Simulation summary

Formula & Space group & Functional & Result \\
\hline
In2ClF & P21/m & r²SCAN+rVV10 & energy above the ground-state hull 41 meV atom⁻¹; cohesive energy E_c 3.28 eV/atom; density 4.99 g/cm³ \\
MoAgBa2O6 & C2/m, monoclinic & r2SCAN & minimum Mo–O interatomic distance 1.91 Å; minimum Ag–O interatomic distance 2.11 Å; minimum Ba–O interatomic distance 2.75 Å \\
Li3YU2Te6 & C2/m & r²SCAN+rVV10 shifted to the HSE06 gap & calculated blueshift of the absorption onset from the bandgap 0.04 eV; energy at which direct absorption first reaches 10 per micrometre 1.30 eV; direct contribution to the absorption coefficient at 589 nm 16 per μm; ideal solar conversion efficiency of a 0.5 micron thick PV cell without phonon-assisted absorption 29.7 % \\
BiSiTe3 & P-31m, trigonal & r²SCAN+rVV10 & electron effective mass 0.28 m₀ \\
V6W5Al & Immm & r2SCAN & colour parameter L* 80; CIELAB a* 2; CIE 1976 b* coordinate 3; chroma (C*_ab) 4 \\
CaIrAsO6 & P-31c & r2SCAN & B/G 2.12; longitudinal speed of sound 5.73 km/s; shear wave velocity 3.08 km/s; average sound speed v_avg 3.44 km/s; Debye characteristic temperature 444 K; κ_min 1.2 W/mK \\
Au6Pt2Mn & C2/m, monoclinic & r2SCAN & mean Bader charge on manganese atoms 1.13 e; mean Bader charge on platinum atoms -0.28 e; mean Bader charge on gold atoms -0.09 e \\
ScY3Sb4 & P2/c, monoclinic & r²SCAN+rVV10 & orbital-resolved DOS at E_F for Y 4d (eV⁻¹ per Y atom) 0.15; orbital-resolved DOS at E_F for Sc 3d (eV⁻¹ per Sc atom) 0.15; orbital-resolved DOS at E_F for Sb 5s (eV⁻¹ per Sb atom) 0.00; orbital-resolved DOS at E_F for Sb 5p (eV⁻¹ per Sb atom) 0.083 \\